Calculated properties

SnAu (P4/mmm) by DFT-PBEsol => crystallographic density Dx 12.37 g/cm^3, mean NN distance 3.020 angstrom, unit-cell edge length a 3.527 angstrom, unit-cell parameter c 3.408 angstrom, average nearest-neighbor distance at the 12-coordinate Sn site 3.169 angstrom [observed: SnAu (NiAs type, P63/mmc): density 11.6 g/cm³]
SnCdPb₂Se₄ (R3m) by MS-B86bl (remark: doubtful) => CBM effective mass 0.15 m0
C4H4TlI3N2 (P-1) by DFT (LDA) (remark: doubtful) => orientationally averaged effective hole mass (harmonic average) 3.135 m0
Zn₂CuBa (Cmcm), +0.75% uniaxial strain parallel to [100] by DFT (r2SCAN) => longest Zn–X distance (X = first-shell neighbor) 2.751 angstrom, average strain perpendicular to the loading direction -0.285 %